Calculated properties

PBEsol on r²SCAN+rVV10 geometries gives the 6-cation-layer rutile (P42/mnm) TiO2(100) slab in vacuum (relaxed in-plane lattice parameters, as-cut surface areas, clean surfaces) (remark: not checked against measurements; these methods wrongly put other TiO2 phases below rutile) an excess energy over the rutile-type (P42/mnm) bulk crystal of 218.3 meV per cation.